Simulation summary

crystal	space group	method	result
YSc2Ni2	P4/mbm	r2SCAN meta-GGA	average volume of yttrium atoms by Bader partitioning 20.5 Å^3; average volume of scandium atoms by Bader partitioning 12.8 Å^3; average volume of nickel atoms by Bader partitioning 24.8 Å^3
MnV4Se8	F-43m	r2SCAN meta-GGA	average volume of manganese atoms by Bader partitioning 14.5 Å^3; average volume of vanadium atoms by Bader partitioning 10.3 Å^3; average volume of selenium atoms by Bader partitioning 27.5 Å^3
Ca3Ag8Ga3	Immm	r2SCAN meta-GGA	average volume of calcium atoms by Bader partitioning 14.7 Å^3; average volume of silver atoms by Bader partitioning 23.7 Å^3; average volume of gallium atoms by Bader partitioning 19.4 Å^3
zircon-type lanthanum(III) phosphate	-	r2SCAN meta-GGA	average volume of lanthanum atoms by Bader partitioning 17.8 Å^3; average volume of phosphorus atoms by Bader partitioning 2.8 Å^3; average volume of oxygen atoms by Bader partitioning 15.5 Å^3
LaAg(SeO4)2	P-1	r2SCAN meta-GGA	average volume of silver atoms by Bader partitioning 20.2 Å^3; average volume of lanthanum atoms by Bader partitioning 17.8 Å^3; average volume of selenium atoms by Bader partitioning 8.2 Å^3; average volume of oxygen atoms by Bader partitioning 15.2 Å^3
TlV3O8	P2_1/m	r2SCAN meta-GGA	average volume of thallium atoms by Bader partitioning 29.4 Å^3; average volume of vanadium atoms by Bader partitioning 6.8 Å^3; average volume of oxygen atoms by Bader partitioning 14.3 Å^3
SrBi2PtO6	R3	r2SCAN meta-GGA	average volume of strontium atoms by Bader partitioning 15.9 Å^3; average volume of bismuth atoms by Bader partitioning 19.8 Å^3; average volume of platinum atoms by Bader partitioning 13.2 Å^3; average volume of oxygen atoms by Bader partitioning 13.7 Å^3
Tl2CuAuSe4	I-4	r2SCAN+rVV10	average volume of thallium atoms by Bader partitioning 26.9 Å^3; average volume of copper atoms by Bader partitioning 15.3 Å^3; average volume of gold atoms by Bader partitioning 27.4 Å^3; average volume of selenium atoms by Bader partitioning 29.4 Å^3
VNi2Ir2	C2/m	r2SCAN meta-GGA	average volume of vanadium atoms by Bader partitioning 8.7 Å^3; average volume of nickel atoms by Bader partitioning 10.5 Å^3; average volume of iridium atoms by Bader partitioning 16.4 Å^3
KBaScF6	P-31c	r2SCAN meta-GGA	average volume of potassium atoms by Bader partitioning 19.4 Å^3; average volume of barium atoms by Bader partitioning 27.1 Å^3; average volume of scandium atoms by Bader partitioning 8.2 Å^3; average volume of fluorine atoms by Bader partitioning 18.2 Å^3
Y2Cu4ZnSi3	P-4m2	r2SCAN meta-GGA	average volume of yttrium atoms by Bader partitioning 15.0 Å^3; average volume of copper atoms by Bader partitioning 15.0 Å^3; average volume of zinc atoms by Bader partitioning 14.4 Å^3; average volume of silicon atoms by Bader partitioning 17.8 Å^3
DyAuGe	P6_3mc	r2SCAN meta-GGA	average volume of dysprosium atoms by Bader partitioning 16.4 Å^3; average volume of gold atoms by Bader partitioning 25.2 Å^3; average volume of germanium atoms by Bader partitioning 20.5 Å^3
indium monobismuthide (InBi)	Fm-3m	r2SCAN+rVV10	average volume of indium atoms by Bader partitioning 25.3 Å^3; average volume of bismuth atoms by Bader partitioning 34.8 Å^3
Tl2TiCl4F2	C2/m	r2SCAN+rVV10	average volume of thallium atoms by Bader partitioning 28.4 Å^3; average volume of titanium atoms by Bader partitioning 7.6 Å^3; average volume of chlorine atoms by Bader partitioning 26.7 Å^3; average volume of fluorine atoms by Bader partitioning 15.1 Å^3
Na2Li2SeS	P4mm	r2SCAN meta-GGA	average volume of sodium atoms by Bader partitioning 9.9 Å^3; average volume of lithium atoms by Bader partitioning 3.5 Å^3; average volume of selenium atoms by Bader partitioning 44.2 Å^3; average volume of sulfur atoms by Bader partitioning 40.9 Å^3
Zn2SnGeN4	Pmn2_1	r2SCAN meta-GGA	average volume of zinc atoms by Bader partitioning 10.8 Å^3; average volume of tin atoms by Bader partitioning 13.5 Å^3; average volume of germanium atoms by Bader partitioning 8.8 Å^3; average volume of nitrogen atoms by Bader partitioning 13.7 Å^3
FeTa2O6	Pbcn	r2SCAN+U	average volume of iron atoms by Bader partitioning 9.5 Å^3; average volume of tantalum atoms by Bader partitioning 9.3 Å^3; average volume of oxygen atoms by Bader partitioning 12.7 Å^3
Sc7Hf	Fm-3m	r2SCAN meta-GGA	average volume of scandium atoms by Bader partitioning 19.3 Å^3; average volume of hafnium atoms by Bader partitioning 53.8 Å^3
C13H23BN2	P2_1	r2SCAN+rVV10	average volume of carbon atoms by Bader partitioning 8.7 Å^3; average volume of hydrogen atoms by Bader partitioning 6.5 Å^3; average volume of boron atoms by Bader partitioning 2.6 Å^3; average volume of nitrogen atoms by Bader partitioning 11.1 Å^3
RbHg2O2	P-1	r2SCAN meta-GGA	average volume of rubidium atoms by Bader partitioning 27.5 Å^3; average volume of mercury atoms by Bader partitioning 25.7 Å^3; average volume of oxygen atoms by Bader partitioning 16.9 Å^3
PdPt2Cu2	Cmmm	r2SCAN meta-GGA	average volume of palladium atoms by Bader partitioning 15.4 Å^3; average volume of platinum atoms by Bader partitioning 16.9 Å^3; average volume of copper atoms by Bader partitioning 10.5 Å^3
Rh3S4	Fd-3m	r2SCAN meta-GGA	average volume of rhodium atoms by Bader partitioning 15.4 Å^3; average volume of sulfur atoms by Bader partitioning 17.9 Å^3
YMgSb2	P4/nmm	r2SCAN+rVV10	average volume of yttrium atoms by Bader partitioning 17.7 Å^3; average volume of magnesium atoms by Bader partitioning 7.1 Å^3; average volume of antimony atoms by Bader partitioning 38.7 Å^3
Zr4RhPt	I422	r2SCAN meta-GGA	average volume of zirconium atoms by Bader partitioning 18.1 Å^3; average volume of rhodium atoms by Bader partitioning 22.7 Å^3; average volume of platinum atoms by Bader partitioning 25.1 Å^3